compound	system	functional	remark	quadrupole coupling C_Q of ¹⁷O [MHz]
amorphous InGaZnO4 of low density (4.75 g/cm³)	O atom (bonded to 1 In, 1 Ga and 1 Zn at 1.86 to 2.08 Å), defect-free, quenched sample 4	r²SCAN with semicore states	such values missed their lab check; a learned potential made the glass	4.87